DFT results

With r2SCAN+rVV10, we obtain for SiB31P32H [R3m] (no spin) a density ρ of 2.97 g cm⁻³ and a cohesive energy E_c of 5.29 eV/atom.
With r2SCAN+rVV10, we obtain for Ac2Th2O7 [Fd-3m] a density ρ of 8.87 g cm⁻³, an E_hull (compound itself excluded from the hull) of 64 meV/atom and a cohesive energy E_c of 7.58 eV/atom.
With r2SCAN, we obtain for Mn1 Si1 Th1 [Pnma] a density ρ of 8.48 g cm⁻³, an E_hull (compound itself excluded from the hull) of -6 meV/atom, a cohesive energy E_c of 5.17 eV/atom and an electronic DOS g(E_F) of 0.46 per eV per atom.
Calculations on Ni3 Pt5 [P-1] with r2SCAN yield a density ρ of 17.21 g cm⁻³, an E_hull (compound itself excluded from the hull) of 55 meV/atom, a cohesive energy E_c of 5.37 eV/atom and an electronic DOS g(E_F) of 0.73 per eV per atom.